Formula; Symmetry; Functional; Result
In3Se2S; Cm, #8; PET-OMAD-S+D3(BJ) (machine-learned potential); "Hill-averaged shear modulus GH 18.78 GPa; Hill Young's modulus EH 47.83 GPa; Voigt-Reuss-Hill Poisson ratio ν_VRH 0.274"
WInO3; Pm-3m, #221; PET-MAD-S 1.6 (machine-learned potential); "Hill-averaged shear modulus GH 97.84 GPa; Hill Young's modulus EH 256.1 GPa; highest Γ-point phonon frequency of the simulation cell 712.1 1/cm; Voigt-Reuss-Hill Poisson ratio ν_VRH 0.309; longitudinal wave speed cL in a polycrystal 6.205 km/s; aggregate shear-wave velocity VS 3.264 km/s"
B4Ge; Cm; MACE-MPA-0 (machine-learned potential); "Hill-averaged shear modulus GH 79.35 GPa; Hill Young's modulus EH 202.0 GPa; highest Γ-point phonon frequency of the simulation cell 839.4 1/cm; Voigt-Reuss-Hill Poisson ratio ν_VRH 0.273; longitudinal wave speed cL in a polycrystal 8.057 km/s; aggregate shear-wave velocity VS 4.505 km/s"
SnGeSi2O8; Pmmm; SevenNet-0 (machine-learned potential); "Hill-averaged shear modulus GH 125.0 GPa; Hill Young's modulus EH 318.6 GPa; highest Γ-point phonon frequency of the simulation cell 904.1 1/cm; Voigt-Reuss-Hill Poisson ratio ν_VRH 0.275; longitudinal wave speed cL in a polycrystal 8.640 km/s; aggregate shear-wave velocity VS 4.816 km/s"
NbWGeSi3; Amm2; MACE-MPA-0 (machine-learned potential); "Hill-averaged shear modulus GH 148.1 GPa; Hill Young's modulus EH 362.1 GPa; Voigt-Reuss-Hill Poisson ratio ν_VRH 0.223; longitudinal wave speed cL in a polycrystal 7.034 km/s; aggregate shear-wave velocity VS 4.202 km/s; elastic-constant Debye temperature TD 570.3 K"
Li5PCl2; P2/m, #10; MACE-MPA-0 (machine-learned potential); "Hill-averaged shear modulus GH 9.70 GPa; Hill Young's modulus EH 26.02 GPa; highest Γ-point phonon frequency of the simulation cell 452.4 1/cm; Voigt-Reuss-Hill Poisson ratio ν_VRH 0.341; longitudinal wave speed cL in a polycrystal 5.119 km/s; aggregate shear-wave velocity VS 2.513 km/s"
Mg5HgS4Se2; Cm, #8; PET-OMAD-S (machine-learned potential); "Hill-averaged shear modulus GH 14.68 GPa; Hill Young's modulus EH 40.32 GPa; highest Γ-point phonon frequency of the simulation cell 354.5 1/cm; Voigt-Reuss-Hill Poisson ratio ν_VRH 0.373; longitudinal wave speed cL in a polycrystal 4.554 km/s; aggregate shear-wave velocity VS 2.050 km/s"
AlGa3PAs2Sb; Cm; MACE-MPA-0 (machine-learned potential); "Hill-averaged shear modulus GH 31.27 GPa; Hill Young's modulus EH 80.57 GPa; highest Γ-point phonon frequency of the simulation cell 368.8 1/cm; ΔE_mix vs. Cm Ga4PAs2Sb and Cm Al4PAs2Sb -5.205 meV per atom"
Ti4CaBa3O12; Im-3m, #229; SevenNet-0 (machine-learned potential); "Hill-averaged shear modulus GH 92.64 GPa; Hill Young's modulus EH 233.7 GPa; highest Γ-point phonon frequency of the simulation cell 709.2 1/cm"
SiGe7; P-43m, #215; LDA; "Hill-averaged shear modulus GH 56.34 GPa; Hill Young's modulus EH 135.5 GPa; alloy formation energy referenced to the Fd-3m phases of silicon and germanium 6.034 meV per atom; Voigt-Reuss-Hill Poisson ratio ν_VRH 0.203; hardness (Vickers, empirical estimate) 8.507 GPa; longitudinal wave speed cL in a polycrystal 5.402 km/s"
Sn2Mn3V2Ta; Amm2, #38; PET-OMat-S (machine-learned potential); "Hill-averaged shear modulus GH 56.00 GPa; Hill Young's modulus EH 141.4 GPa; highest Γ-point phonon frequency of the simulation cell 275.0 1/cm; ΔE_mix vs. P-6m2 V3Mn3Sn2 and P-6m2 Ta3Mn3Sn2 1.722 meV per atom; Voigt-Reuss-Hill Poisson ratio ν_VRH 0.262; longitudinal wave speed cL in a polycrystal 4.360 km/s"
LuNaO2; I41/amd, #141; PBE; "Hill-averaged shear modulus GH 70.88 GPa; Hill Young's modulus EH 174.6 GPa; single-crystal elastic constant C11 241.6 GPa; single-crystal elastic constant C12 81.24 GPa; single-crystal elastic constant C13 63.42 GPa; single-crystal elastic constant C33 128.0 GPa"
Te3Se; Im-3m, #229; PET-OMAD-S (machine-learned potential); "Hill-averaged shear modulus GH 9.45 GPa; Hill Young's modulus EH 26.83 GPa"
Zn4CoO5; Immm, #71; rigid-ion Morse (force field); "Hill-averaged shear modulus GH 109.9 GPa; Hill Young's modulus EH 275.0 GPa"
Lu4AlGa3O12; R3; MACE-MPA-0 (machine-learned potential); "Hill-averaged shear modulus GH 74.27 GPa; Hill Young's modulus EH 195.8 GPa; highest Γ-point phonon frequency of the simulation cell 639.3 1/cm; ΔE_mix vs. R32 LuAlO3 and R32 LuGaO3 -0.879 meV per atom"
CuAu-ordered Ga2AsP; -; MACE-MPA-0 (machine-learned potential); "Hill-averaged shear modulus GH 41.65 GPa; Hill Young's modulus EH 105.7 GPa; ΔE_mix vs. F-43m GaAs and F-43m GaP 4.708 meV per atom; Voigt-Reuss-Hill Poisson ratio ν_VRH 0.269; longitudinal wave speed cL in a polycrystal 5.357 km/s; aggregate shear-wave velocity VS 3.013 km/s"
GaInSb2; P3m1, #156; PET-OMat-S+D3(BJ) (machine-learned potential); "Hill-averaged shear modulus GH 20.45 GPa; Hill Young's modulus EH 52.93 GPa; single-crystal elastic constant C11 70.99 GPa; single-crystal elastic constant C12 31.85 GPa; single-crystal elastic constant C13 22.93 GPa; single-crystal elastic constant C33 88.43 GPa"
Pt3Pd2; C2/m; EAM (force field); "Hill-averaged shear modulus GH 65.26 GPa; Hill Young's modulus EH 181.7 GPa; Voigt-Reuss-Hill Poisson ratio ν_VRH 0.392; longitudinal wave speed cL in a polycrystal 4.523 km/s; aggregate shear-wave velocity VS 1.909 km/s; elastic-constant Debye temperature TD 261.7 K"
Zn5Ni5CdCa; P3m1, #156; MACE-MPA-0 (machine-learned potential); "Hill-averaged shear modulus GH 40.23 GPa; Hill Young's modulus EH 104.7 GPa; highest Γ-point phonon frequency of the simulation cell 292.8 1/cm"
TaNb3C4; Pm-3m; PET-MAD-S 1.6 (machine-learned potential); "Hill-averaged shear modulus GH 127.0 GPa; Hill Young's modulus EH 320.1 GPa; highest Γ-point phonon frequency of the simulation cell 484.2 1/cm; ΔE_mix vs. Fm-3m TaC and Fm-3m NbC -10.35 meV per atom"
B3P2N; Cmc21, #36; PET-OMat-S (machine-learned potential); "Hill-averaged shear modulus GH 187.8 GPa; Hill Young's modulus EH 428.3 GPa; highest Γ-point phonon frequency of the simulation cell 929.4 1/cm; ΔE_mix vs. P63mc BN and P63mc BP 265.7 meV per atom; Voigt-Reuss-Hill Poisson ratio ν_VRH 0.140; hardness (Vickers, empirical estimate) 28.36 GPa"
K4Na4SiGe3As8; C2; PET-OMAD-S (machine-learned potential); "Hill-averaged shear modulus GH 7.52 GPa; Hill Young's modulus EH 20.34 GPa; highest Γ-point phonon frequency of the simulation cell 379.4 1/cm; ΔE_mix vs. Ima2 KNaGeAs2 and Ima2 KNaSiAs2 0.368 meV per atom; Voigt-Reuss-Hill Poisson ratio ν_VRH 0.352; longitudinal wave speed cL in a polycrystal 3.165 km/s"
Al4ZnMgS8; F-43m, #216; MACE-MPA-0 (machine-learned potential); "Hill-averaged shear modulus GH 40.43 GPa; Hill Young's modulus EH 105.6 GPa; highest Γ-point phonon frequency of the simulation cell 412.1 1/cm; Voigt-Reuss-Hill Poisson ratio ν_VRH 0.306; longitudinal wave speed cL in a polycrystal 7.089 km/s; aggregate shear-wave velocity VS 3.751 km/s"
InScO3; R3c, #161; PBEsol; "Hill-averaged shear modulus GH 70.70 GPa; Hill Young's modulus EH 187.0 GPa; single-crystal elastic constant C11 294.9 GPa; single-crystal elastic constant C12 154.0 GPa; single-crystal elastic constant C13 118.7 GPa; single-crystal elastic constant C33 230.0 GPa"